Simulation summary

r²SCAN+D3(BJ) predicts that Sr$_{2}$SOCl$_{2}$ (No. 5) has a heat of formation of -2.44 eV atom⁻¹.
DFT (LDA) predicts that FeAu$_{2}$Ga (No. 225) (remark: not the ground state) has a total magnetic moment per atom of 0.72 μB per atom.
DFT (r2SCAN) predicts that FeCSi (No. 12) (remark: not the ground state) has a density of states N(E) averaged over approximately E$_{F}$ ± 0.2 eV of 0.282 states/eV per atom, a spin polarization near the Fermi level of 23.60 % and a maximum local spin moment of 0.756 μB.
MS-B86bl gives WRu$_{5}$Si$_{4}$ (No. 123) a computed band gap E$_{g}$ of 0.00 eV.
DFT-PBEsol predicts that Mn$_{3}$Ge (No. 139) has a total magnetic moment per atom of 0.23 μB per atom. As measured, it has a saturation moment per atom of 0.23 μB (D0_22, 298 K, composition Mn3.4Ge).
MACE-MPA-0 (machine-learned potential) predicts that Sc$_{5}$Co$_{4}$Pd (No. 123) has an average volume per atom of 15.8 Å³ per atom.
hybrid DFT (HSE06) predicts that SbGaCl$_{6}$ (No. 148) has a heat of formation of -0.90 eV atom⁻¹.
HISS predicts that Ta$_{2}$Ir$_{5}$RuGe$_{4}$ (No. 139) has an average volume per atom of 14.3 Å³ per atom.
DFT-PBEsol gives Hg2Zn4SeTe5 (P3m1) an elastic stiffness constant C$_{44}$ of 17.46 GPa, a Poisson's ratio from the Hill-averaged bulk and shear moduli of 0.323, an aggregate compressional wave velocity V$_{P}$ of 3.353 km s⁻¹, a polycrystalline shear wave velocity of 1.715 km s⁻¹ and a Debye temperature Θ$_{D}$ from the average sound velocity of 186.2 K.
DFT-PBEsol predicts that Ru$_{5}$Si$_{3}$ (No. 65) has a total magnetic moment per atom of 0.11 μB per atom.
PET-MAD-S 1.6 (machine-learned potential) gives Ga$_{6}$AlP$_{3}$As$_{4}$ (No. 44) (remark: without LO-TO splitting) a highest optical phonon frequency at Γ of 396 cm⁻¹.
DFT-PBEsol predicts that UAs2 (Pnma) has a longest As bond length in the first coordination shell of 3.046 angstrom.
hybrid DFT (HSE06) predicts that NaCaLaBr$_{6}$ (No. 143) has a computed E$_{g}$^dir of 5.114 eV.
PET-OMat-S (machine-learned potential) predicts that Sc$_{2}$InS (No. 194) has an elastic stiffness constant C$_{44}$ of 45.64 GPa, a Poisson's ratio from the Hill-averaged bulk and shear moduli of 0.297, an aggregate compressional wave velocity V$_{P}$ of 5.007 km s⁻¹, a polycrystalline shear wave velocity of 2.691 km s⁻¹ and a Debye temperature Θ$_{D}$ from the average sound velocity of 323.2 K.
SCAN gives Cd$_{2}$Hg$_{4}$S$_{3}$Se$_{3}$ (No. 8) a computed band gap E$_{g}$ of 0.00 eV.
PBEsol+SOC predicts that WMo$_{2}$VSe$_{8}$ (No. 156) has a density of states N(E) averaged over approximately E$_{F}$ ± 0.4 eV of 0.185 states/eV per atom, a maximum local spin moment of 0.906 μB and a maximum on-site orbital magnetic moment (absolute value) of 0.003 μB.